compound & system & functional & d_min(Y–O), q = +2 [Å] & Y off-site displacement, q = +2 [Å] & d_min(Y–O), q = +1 [Å] & Y off-site displacement, q = +1 [Å] \\
\hline
anatase (titanium dioxide) & yttrium at the titanium position & HSE06 & 2.08 & 0.10 & 2.13 & 0.13 \\